{"compound": "Al₂In₂BAs₅", "space_group": "R3m", "system": "(112̄0) surface, 6.0 Å thick", "method": "HSE06", "calculated direct gap E_g,dir [eV]": 0.666}
{"compound": "In₂ScN₃", "space_group": "P3m1", "system": "(112̄0) surface, 5.2 Å thick", "method": "AM05", "remark": "doubtful: it includes the strain energy of another functional's geometry", "specific surface energy [J m⁻²]": 1.49}
{"compound": "ordered BaSe₀.₅Te₀.₅", "space_group": "Pmmn", "method": "evGW0@r²SCAN", "calculated direct gap E_g,dir [eV]": 2.946}
{"compound": "anatase TiO₂", "system": "neutral missing Ti atom (V(Ti)), 30 atoms/cell", "method": "r2SCAN", "average outward displacement of the defect's nearest neighbors [Å]": 0.216, "largest displacement magnitude among host-lattice atoms [Å]": 0.478}
{"compound": "Sc2Co3In", "space_group": "P63/mmc", "method": "HSE06", "remark": "doubtful: it relaxed to a cell whose proportions differ from the given one's by over 8%", "calculated VBM–CBM gap [eV]": 0.00}
{"compound": "Cd₂ZnCo₂La₄", "space_group": "Pm", "method": "r2SCAN", "crystallographic density D_x [g/cc]": 7.154, "mean distance to the closest neighbouring atom [Å]": 2.774, "a-axis length [Å]": 7.548, "length of lattice vector b [Å]": 3.856, "c [Å]": 8.142, "lattice angle β of the conventional cell [deg]": 109.3}
{"compound": "ZnNiRuSc", "space_group": "F4̄3m", "system": "(110) surface, 8.6 Å thick", "method": "HSE06", "density of states within about 0.2 eV of the Fermi energy [states/eV per atom]": 0.385}
{"compound": "Au₂RhSc₃", "space_group": "P4/mmm", "system": "(101) surface, 9.4 Å thick", "method": "r²SCAN+SOC", "specific surface energy [J m⁻²]": 1.60}
{"compound": "SnCu₃", "space_group": "P6₃/mmc", "system": "(112̄0) surface, 8.2 Å thick", "method": "LDA", "density of states within about 0.2 eV of the Fermi energy [states/eV per atom]": 0.395}
{"compound": "TiRh8", "space_group": "I4/mmm", "system": "(110) surface, 22.8 Å film", "method": "PET-OMAD-S (machine-learned potential)", "specific surface energy [J m⁻²]": 2.34}
{"compound": "Cu₃O₂F₂", "space_group": "P2₁/c", "system": "(010) surface, 6.0 Å thick", "method": "HSE06", "specific surface energy [J m⁻²]": 0.71}
{"compound": "ZnVO3", "space_group": "P-1", "system": "(001) surface, 10.0 Å film", "method": "r2SCAN", "ionization potential [eV]": 5.45}
{"compound": "TlKTe₂", "space_group": "I4/mcm", "system": "substitutional As on the Te site (As(Te)), sublattice concentration 1/16", "method": "PBEsol", "substitution energy [eV]": 1.52}
{"compound": "UAsS", "space_group": "I4/mmm", "system": "(100) surface, 7.6 Å thick", "method": "r2SCAN", "density of states within about 0.2 eV of the Fermi energy [states/eV per atom]": 0.695, "spin polarisation of the electronic states near the Fermi level [%]": 86.79, "maximum site-projected spin moment [μB]": 2.191}
{"compound": "MoO₂Cl₂", "space_group": "Cc", "system": "neutral missing Cl atom (V(Cl)) (site 2 of 2), 30-atom cell, chemical potentials of the pure elements", "method": "HSE06", "remark": "doubtful: it includes the strain energy of another functional's geometry", "ΔE_f [eV]": 1.22}
{"compound": "ZrAuIn", "system": "(10-10) film, about 12 Å thick (on the ordered crystal's own axes)", "method": "PBEsol", "a-axis length [Å]": 4.066, "length of lattice vector b [Å]": 7.181, "mean distance to the closest neighbouring atom [Å]": 2.767, "thickness excluding van der Waals radii [Å]": 10.64}
{"compound": "HfSeHBr", "space_group": "R3m", "system": "free-standing 2D crystal, 1L nanosheet", "method": "r²SCAN+SOC", "remark": "doubtful: it includes the strain energy of another functional's geometry", "E_f [eV/atom]": -1.28}
{"compound": "ordered Ba₀.₇₅Sr₀.₂₅O", "space_group": "Cmmm", "method": "PBEsol", "E_f [eV/atom]": -2.63}
{"compound": "ordered Zr₀.₅Ti₀.₅Si₂", "space_group": "P1̄", "method": "PET-OMat-S (machine-learned potential)", "volume [A^3/atom]": 15.7}
{"compound": "Zn₂BeMgTe₄", "space_group": "P3m1", "method": "r2SCAN", "calculated maximum bandgap in the neighbourhood of the Fermi energy [eV]": 2.221, "calculated ε(lowest unoccupied) − ε(highest occupied) [eV]": 2.221}
{"compound": "Cu2HgGeS4", "space_group": "Fmm2", "method": "WC", "calculated VBM–CBM gap [eV]": 0.00, "experiment": "Cu2HgGeS4 (high-temperature orthorhombic, Pmn21): band gap 1.6 eV"}
{"compound": "FrOsF6", "space_group": "R-3", "system": "(11-20) surface, 4.0 Å film", "method": "r2SCAN", "net magnetic moment μ [Bohr magnetons per atom]": 0.38}
{"compound": "Ga₂ZnBa₈", "space_group": "C2/m", "method": "r2SCAN", "density of states within about 0.4 eV of the Fermi energy [states/eV per atom]": 0.955}
{"compound": "Cs2SbOF5", "space_group": "I4mm", "system": "(100) surface, 6.3 Å film", "method": "r2SCAN", "ionization potential [eV]": 6.26}
{"compound": "Cd2SnS2Se", "space_group": "P3m1", "system": "(11-20) surface, 4.0 Å film", "method": "SOGGA", "conduction band minimum below the vacuum level [eV]": 3.38}
{"compound": "Mo₂NbTa₄C₇", "space_group": "Cm", "system": "substitutional Cr on the Mo site (Cr(Mo)) (site 1 of 2), sublattice concentration 1/6", "method": "r2SCAN", "substitution energy [eV]": -0.14}
{"compound": "HfSn3S4Se4", "space_group": "Cm", "method": "MACE-MPA-0+D3(BJ) (machine-learned potential)", "B_0 [GPa]": 36}
{"compound": "MnScF₅", "space_group": "C2/c", "system": "neutral F interstitial (Fᵢ), 28-atom cell, chemical potentials of the pure elements", "method": "PBEsol", "ΔE_f [eV]": -3.26}
{"compound": "SrCaPd2O6", "space_group": "Amm2", "method": "PBEsol", "E_f [eV/atom]": -1.54}
{"compound": "ordered BeSn₀.₅Si₀.₅As₂", "space_group": "I4̄", "system": "substitutional Bi on the As site (Bi(As)), doped with 12.5% bismuth", "method": "HSE06", "calculated maximum bandgap in the neighbourhood of the Fermi energy [eV]": 0.868, "calculated ε(lowest unoccupied) − ε(highest occupied) [eV]": 0.868}
{"compound": "Au₄VHf", "space_group": "P4/mmm", "system": "(101) surface, 12.8 Å thick", "method": "LDA", "work function [eV]": 4.78}
{"compound": "YScSb2", "space_group": "P-3m1", "system": "(10-10) surface, 14.5 Å film", "method": "LDA", "remark": "doubtful: it includes the strain energy of another functional's geometry", "specific surface energy [J m⁻²]": 1.01}